According to WC, AlIn<sub>2</sub>N<sub>3</sub> [I-4m2, No. 119] (ε<sub>biax</sub> = -0.75% in the (001) plane) has a calculated smallest direct gap of 0.584 eV.
According to AM05, Zn<sub>2</sub>GeO<sub>4</sub> [I-42m, No. 121] (lattice fixed to that of Zn<sub>2</sub>SiO<sub>4</sub>) has a calculated smallest direct gap of 2.338 eV. Measurements on unstrained Zn2GeO4 (R-3) find a band gap of 4.68 eV.